Computed values

We ran r²SCAN+rVV10 on the reaction N2H4(g) → NH2* + NH2* (dissociative adsorption; NH2 goes to the In rest atom and NH2 to the In adatom) at an adatom and the nearest rest atom (bare In and bare In) on clean InN(0001)-2×2 with In adatoms (1.30 nm² cell) (remark: a structure isn't fully relaxed) and found that its N-In distance at the transition state (a bond that the reaction forms, shorter of two) is 2.22 Å, its N-In distance at the transition state (a bond that the reaction forms, longer of two) is 2.28 Å, its N-N distance at the transition state (a bond that the reaction breaks) is 1.90 Å and its lower bound on the transition state's imaginary frequency is 467 cm-1.